At the PBE+D3(BJ) level, NbSeSBr2 (P-1) (remark: without LO-TO splitting) shows a top optical phonon of 468 cm⁻¹.
At the GGA-PBE level, IrSnO4 (Cmmm) (remark: without LO-TO splitting) shows a top optical phonon of 727 cm⁻¹.
At the GGA-PBEsol level, Ga2Al3P4As (Cm) (remark: without LO-TO splitting) shows a top optical phonon of 437 cm⁻¹.
At the GGA-PBEsol level, CsRbTiF6 (P3m1) (remark: without LO-TO splitting) shows a top optical phonon of 580 cm⁻¹.
According to PET-OMat-S (machine-learned potential), the sodium cadmium tin selenide Na2CdSnSe4 (C2/m) (remark: without LO-TO splitting) has a top optical phonon of 195 cm⁻¹.
At the PET-OMat-S (machine-learned potential) level, Ga2Al3P2As3 (Cm) (remark: without LO-TO splitting) shows a top optical phonon of 410 cm⁻¹.
According to GGA-PBEsol, InGa4P3As2 (Cm) (remark: without LO-TO splitting) has a top optical phonon of 365 cm⁻¹.
At the PET-OMat-S (machine-learned potential) level, the manganese zinc sulfide Mn2ZnS3 (Immm) (remark: not the ground state; without LO-TO splitting) shows a top optical phonon of 243 cm⁻¹.
According to rev-vdW-DF2, an isolated sheet of BN (P-6m2) (2 layers thick) (remark: without LO-TO splitting) has a top optical phonon of 1344 cm⁻¹.
At the SevenNet-l3i5+D3(BJ) (machine-learned potential) level, ScZnInO4 (R3m) (remark: without LO-TO splitting) shows a top optical phonon of 602 cm⁻¹.
At the PET-OMAD-S (machine-learned potential) level, SnSi2Ge3 (Pmn21) (remark: without LO-TO splitting) shows a top optical phonon of 385 cm⁻¹.
According to GGA-PBEsol, Ga2AlPAs2 (Cm) (remark: without LO-TO splitting) has a top optical phonon of 416 cm⁻¹.
According to PET-OMat-S (machine-learned potential), Ni2SiGe (Pmc21) (remark: without LO-TO splitting) has a top optical phonon of 363 cm⁻¹.
According to PET-OMat-S (machine-learned potential), the yttrium scandium indium nitride YSc2InN4 (I-4m2) (remark: without LO-TO splitting) has a top optical phonon of 496 cm⁻¹.
At the GGA-PBEsol level, Al3NPAs (P3m1) (remark: without LO-TO splitting) shows a top optical phonon of 664 cm⁻¹.
According to SevenNet-0 (machine-learned potential), RuNiGeSi (P21/m) (remark: without LO-TO splitting) has a top optical phonon of 373 cm⁻¹.
At the EAM (force field) level, CoNiAl2 (Pmc21) (remark: doubtful: it relaxed to a cell whose proportions differ from the given one's by over 8%; without LO-TO splitting) shows a top optical phonon of 428 cm⁻¹.
At the PET-MAD-S 1.6 (machine-learned potential) level, PbSnSTe (R3m) (remark: without LO-TO splitting) shows a top optical phonon of 159 cm⁻¹.
At the EAM (force field) level, intermetallic Co4Pt2Ni (C2/m) (remark: without LO-TO splitting) shows a top optical phonon of 286 cm⁻¹.
According to MACE-MPA-0 (machine-learned potential), intermetallic MoFePt2 (P4/mmm) (remark: without LO-TO splitting) has a top optical phonon of 233 cm⁻¹.
According to PET-OMAD-S+D3(BJ) (machine-learned potential), In2Ga2SSe3 (Cm) (remark: without LO-TO splitting) has a top optical phonon of 298 cm⁻¹.
According to GGA-PBE, PdNi2 (P-3m1) (remark: without LO-TO splitting) has a top optical phonon of 255 cm⁻¹.
According to GGA-PBEsol, HfTaC2 (P4/mmm) (remark: without LO-TO splitting) has a top optical phonon of 645 cm⁻¹.
At the PET-OMat-S (machine-learned potential) level, the tungsten titanium iridium oxide WTiIr2O8 (Immm) (remark: without LO-TO splitting) shows a top optical phonon of 754 cm⁻¹.
At the GGA-PBEsol level, the scandium indium aluminum nitride ScInAlN3 (P3m1) (remark: without LO-TO splitting) shows a top optical phonon of 663 cm⁻¹.
At the GGA-PBEsol level, Sc4AlN5 (C2/m) (remark: without LO-TO splitting) shows a top optical phonon of 651 cm⁻¹.
According to PET-OMat-S (machine-learned potential), HfSiC2 (P63mc) (remark: without LO-TO splitting) has a top optical phonon of 824 cm⁻¹.
According to PET-MAD-S 1.6 (machine-learned potential), TiTaNbC3 (P3m1) (remark: without LO-TO splitting) has a top optical phonon of 604 cm⁻¹.
According to PET-OMAD-S+D3(BJ) (machine-learned potential), CdZn4S4Te (R3m) (remark: without LO-TO splitting) has a top optical phonon of 348 cm⁻¹.
According to GGA-PBEsol, intermetallic MnFe2Co (P4mm) (remark: without LO-TO splitting) has a top optical phonon of 305 cm⁻¹.
According to PBE+D3(BJ), InGaSSe (R3m) (remark: without LO-TO splitting) has a top optical phonon of 294 cm⁻¹.
According to SevenNet-0 (machine-learned potential), KCo2SbAs (I4mm) (remark: without LO-TO splitting) has a top optical phonon of 267 cm⁻¹.